{"compound": "the gas-phase oxidative addition Pt(acac)2 + HCl → PtH(acac)2Cl", "system": "acac: acetylacetonate", "method": "transition-state theory with Eckart tunneling on ωB97M-V//ωB97X-D3(BJ)", "remark": "this method missed its lab check on rates; a far lower saddle may exist; may be far slower at low pressure", "log10 of the bimolecular rate constant in cm³/(molecule·s) at 100 °C (high-pressure limit)": -52.8, "log10 of the bimolecular rate constant in cm³/(molecule·s) at 200 °C (high-pressure limit)": -44.3, "log10 of the bimolecular rate constant in cm³/(molecule·s) at 300 °C (high-pressure limit)": -38.7, "log10 of the bimolecular rate constant in cm³/(molecule·s) at 400 °C (high-pressure limit)": -34.8}
{"compound": "vapor-phase reaction between the acetylacetonato complex Ir(acac) and NH3 yielding IrH(acac)(NH2)", "system": "acac: acetylacetonate", "method": "transition-state theory with Eckart tunneling on PW6B95-D3(BJ)//ωB97X-D3(BJ)", "remark": "the same calculation in ωB97M-V missed its lab check on rates; in ωB97M-V at 300 °C it's limited by collisions, so only an upper bound; overstated, as the saddle lies below the reactants; may be far slower at low pressure", "log10 of the bimolecular rate constant in cm³/(molecule·s) at 100 °C (high-pressure limit)": -9.3, "log10 of the bimolecular rate constant in cm³/(molecule·s) at 200 °C (high-pressure limit)": -9.2, "log10 of the bimolecular rate constant in cm³/(molecule·s) at 300 °C (high-pressure limit)": -9.2, "log10 of the bimolecular rate constant in cm³/(molecule·s) at 400 °C (high-pressure limit)": -9.2}